First-principles data

- Zn2VO4 in C2/m, (100) surface, 10.2 Å film: HSE06 magnetization M 0.14 μB/atom
- Ge2Mn3SiZr3 in #189, (10-10) face, 5.7 Å film: HSEsol magnetization M 1.07 μB/atom